| Formula | Space group | System | Method | Average volume per atom [Å3/atom] |
|---|---|---|---|---|
| Sr$_2$PBr | R$\bar{3}$m | - | r²SCAN+rVV10 | 31.3 |
| Ca$_4$MgTe$_3$Se$_2$ | Cm | - | r2SCAN | 29.0 |
| Ti$_{12}$Si$_{17}$As$_7$ | Amm2 | - | r2SCAN | 15.1 |
| LiSr3AlAs2Se2 | P2/m | - | r2SCAN | 26.4 |
| Zr-Zn compound ZrZn$_4$ | Fm$\bar{3}$m | - | revTPSS | 15.2 |
| KNaMgGeO4 | I-4 | - | HSE06 | 14.2 |
| NaNb$_4$C$_3$As$_2$ | R$\bar{3}$m | - | r2SCAN | 14.5 |
| Bi$_2$O$_2$S | I4/mmm | - | r²SCAN+rVV10 | 17.5 |
| Ag$_3$Po$_2$ | P$\bar{4}$2$_1$m | - | r2SCAN | 27.4 |
| Sr$_3$AcMnFeTi$_2$O$_{12}$ | I4$_1$/amd | - | r2SCAN | 11.9 |
| HeLi$_4$Mg$_2$Zr$_4$As$_2$P$_6$ | P1 | spin-paired calculation | r2SCAN | 22.3 |
| LiSrBiMoO$_6$ | P2$_1$ | - | r2SCAN | 13.3 |